We ran r2SCAN meta-GGA on tungsten replacing germanium at the Shockley partial of 90° character in Ge (germanium) in Fd3̄m, no. 227 (Burgers vector 1/6⟨112⟩, line along ⟨110⟩, glide plane (111), core structure: glide set, with the double-period reconstruction, one defect per 16.1 Å of line) and found that its distance from W to its nearest atom (in the bulk, charge 0) is 2.48 Å, its Löwdin charge of W (in the bulk, charge 0) is 0.54 e, its Hirshfeld moment of W (in the bulk, charge 0) is 1.58 μB and its relaxation volume (in the bulk, charge 0) is 4.4 Å³.